Calculated properties

[DFT-LDA] Ca2Ir2In, (100) film, around 10 Å in thickness, indices relative to the ordered structure's axes, outermost Ca exchanged for Ba: workfunction = 1.39 eV
[DFT-LDA] YScAgCu in P4mm, (110) facet, 11.9 Å thick film: workfunction = 3.59 eV
[DFT (PBEsol)] NaPrO2 in I41/amd, (001) facet, 5.4 Å thick film: workfunction = 1.75 eV
[DFT (PBEsol)] TaWN2 in Cmc21, (110) facet, 8.1 Å thick film: workfunction = 3.91 eV
[r2SCAN+SOC] CaAu2Si2 in I4/mmm, (100) surface, 10.8 Å film: workfunction = 4.32 eV
[TM] Pt3Ga in I4/mcm, (101) facet, 11.2 Å thick film: workfunction = 5.13 eV
[DFT (PBEsol)] Pt, (10-10) film, roughly 10 Å in thickness, outermost Pt sites occupied by Ag: workfunction = 4.97 eV
[r2SCAN meta-GGA] Zr3GeO in Cmcm, (110) facet, 10.1 Å thick film: workfunction = 3.60 eV
[r2SCAN meta-GGA] MgLaPd4In2 in R-3m, (11-20) facet, 11.3 Å thick film: workfunction = 3.94 eV
[HSE06 hybrid DFT] PtAu5 in Cmmm, (010) facet, 6.0 Å thick film: workfunction = 4.90 eV
[DFT-LDA] Sb4STe5, neutral Sb-on-Te antisite (site 2 of 3) in a sheet, 40-atom cell: workfunction = 5.10 eV
[r2SCAN meta-GGA] RhAuGa3 in C2/m, (110) facet, 4.4 Å thick film: workfunction = 4.62 eV
[DFT (PBEsol)] Au3Ag7 in C2/m, (100) facet, 14.4 Å thick film: workfunction = 4.56 eV
[DFT-LDA] Sc4PdNi3 in R-3m, (10-10) surface, 3.9 Å film: workfunction = 2.50 eV
[r2SCAN+SOC] Y2PtIn in P4/mmm, (110) surface, 7.5 Å film: workfunction = 3.55 eV
[DFT (PBEsol)] BaCuBi in P-6m2, (11-20) facet, 11.6 Å thick film (remark: doubtful): workfunction = 3.31 eV
[r2SCAN meta-GGA] 1T-PtSe2 in P-3m1, sheet, 4 layers (remark: doubtful): workfunction = 4.89 eV
[DFT (PBEsol)] ScZrRuIr in F-43m, (110) surface, 6.8 Å film: workfunction = 4.33 eV
[HISS] Ca3La2 in R-3m, (11-20) facet, 7.5 Å thick film: workfunction = 2.80 eV
[r2SCAN+rVV10] Ti3Ru2 in P4/mmm, (101) surface, 9.0 Å film: workfunction = 3.87 eV
[HSE06 hybrid DFT] YFe2Ge2 in I4/mmm, (100) surface, 5.9 Å film (remark: doubtful): workfunction = 4.15 eV
[DFT (PBEsol)] PdNiP, (100) film, film thickness ~14 Å, plane indexed on the ordered lattice: workfunction = 5.15 eV
[DFT (PBEsol)] ScHfCu in I4mm, (110) surface, 4.4 Å film: workfunction = 3.51 eV
[HSE06 hybrid DFT] Hf3TaRh2 in P4/mmm, (110) facet, 4.6 Å thick film: workfunction = 3.97 eV
[MS1] MgLaY, (100) film, about 8 Å thick, with In for the outermost Mg: workfunction = 3.28 eV
[DFT (PBEsol)] Ti3Ta2Ru4Co in P4mm, (110) facet, 8.6 Å thick film: workfunction = 4.59 eV
[r2SCAN meta-GGA] SrPdNiZn in R3m, (11-20) facet, 6.4 Å thick film: workfunction = 3.57 eV
[DFT (PBEsol)] LaCuAuGe2 in I-4m2, (100) facet, 10.7 Å thick film: workfunction = 4.03 eV
[HSE06 hybrid DFT] LaRhGa, (10-10) film, around 12 Å in thickness, indices relative to the ordered structure's axes, outermost La exchanged for Zr: workfunction = 3.63 eV
[DFT (PBEsol)] La4HfAs5 in I4, (110) surface, 13.3 Å film: workfunction = 2.85 eV
[N12] Co2ZnAl3 in P4/mmm, (101) facet, 10.9 Å thick film (remark: doubtful): workfunction = 3.84 eV
[HSEsol] Sr2Cu in I4/mcm, (101) surface, 12.9 Å film: workfunction = 2.55 eV